Calculated properties

Al₂As₃N₂P₃ (R3m), pressure: 2.5 GPa / PBEsol / ρ: 3.736 g/cm3 / mean NN distance: 2.129 Å / ⟨dNN⟩ (As site, 4-fold coordination): 2.487 Å
CoPd (Pm3̄m) / PBE / ρ: 10.14 g/cm3 / mean NN distance: 2.601 Å / cell parameter a: 3.003 Å / shortest Pd–X distance (X any atom): 2.601 Å